Calculated properties

revTPSS run on MgSnN2 (11-20) (space group P3m1), film thickness 8.6 Å finished: VBM depth below vacuum = 5.05 eV
r2SCAN+rVV10 run on r-BN (space group R3m), sheet, 4 layers (remark: doubtful) finished: VBM depth below vacuum = 5.73 eV
r²SCAN run on cubic diamond (C), (110) slab, 3.8 Å film with H-terminated surfaces finished: VBM depth below vacuum = 3.91 eV
PBE run on cristobalite-like GeSe2 (110) (space group I-42d), film thickness 6.1 Å finished: VBM depth below vacuum = 5.40 eV